Computed values

| Formula | Case | Functional | Remark | Log10 of the reaction probability per collision from the gas (300 °C, if the layer doesn't block it) |
|---|---|---|---|---|
| dissociation of adsorbed NH3 into adsorbed NH2 and H on Cl-precovered Mo(110) (8.9 Cl atoms per nm²) | slab area 1.12 × 10⁻¹⁴ cm² per cell | harmonic transition-state theory on optB88-vdW//rev-vdW-DF2 | the same calculation in rev-vdW-DF2 missed its lab check on clean surfaces' barriers; the barrier may be too high, as the path starts above the reactants' lowest state | -11.3 |
| dissociation of adsorbed N2H4 into adsorbed NH2NH and H on F-precovered Ir(111) (13.6 F atoms per nm²) | slab area 1.03 × 10⁻¹⁴ cm² per cell | harmonic transition-state theory on rev-vdW-DF2 | this method missed its lab check on clean surfaces' barriers; any barrier to entering the layer is left out | 0.0 |
| reaction Rh(EtCp)(cod)* → Rh(cyclo[C(CHCH3)CHCHCHCH])(cod)* + H* on Rh(111) precovered with 1.3 (EtCp) per nm² | 1.57 nm² cell, cod: 1,5-cyclooctadiene | harmonic transition-state theory on rev-vdW-DF2 | this method missed its lab check on clean surfaces' barriers; any barrier to entering the layer is left out; may be too fast, as any rise to the separated fragments isn't counted | 0.0 |
| reaction Ru(dmpd)2* → Ru(CH3C(CH)CHC(CH2)CH3)(dmpd)* + H* on Ru(0001) precovered with 10.1 H per nm² | 1.59 nm² cell, dmpd: 2,4-dimethylpentadienyl | harmonic transition-state theory on r²SCAN+rVV10//rev-vdW-DF2 | the same calculation in rev-vdW-DF2 missed its lab check on clean surfaces' barriers; the barrier may be too high, as the path starts above the reactants' lowest state; the search may have missed a lower arrangement of the layer; any barrier to entering the layer is left out; only an estimate, as no saddle converged; may be too fast, as any rise to the separated fragments isn't counted | 0.0 |